Within r²SCAN+rVV10, the reaction O-SbCl2* + H2S → O-SbCl(SH)* + HCl (co-reactant's ligand exchange; following O-H* + SbCl3 → O-SbCl2* + HCl; the grafted Sb is bonded to one O of the surface) on OH-terminated α-cristobalite SiO2(101), 4.9 single SiOH/nm² (1.63 nm² supercell) is found to have a Sb-S bond length of the newly formed bond in the product of 2.48 Å.